Calculated properties

the study of a defect (r²SCAN, against HSE06's band edges) gives a Li interstitial in Cu2CdGeTe2S2 in C2 a defect's formation energy in mid-gap, under the growth that favours it of 1.10 eV and an interstitial's formation energy in mid-gap, from its element of -0.98 eV.
the study of a defect (r²SCAN+rVV10, against HSE06's band edges) gives a Sb-on-Te substitution in Te3SeO8 in P-1 a defect's formation energy in mid-gap, under the growth that favours it of 0.52 eV.